DFT results

| compound | functional | remark | defect segregation energy, E_seg, from the RuAl bulk to the boundary (negative for attraction) [eV] |
|---|---|---|---|
| diffusion of the pair of substitutional S and a vacancy on Ru sites along the Σ3 (112)[1-10] symmetric tilt grain boundary in CsCl-type RuAl | DFT-r2SCAN | not checked against measurements; the defect's lowest form includes an antisite, and might come apart | -0.67 |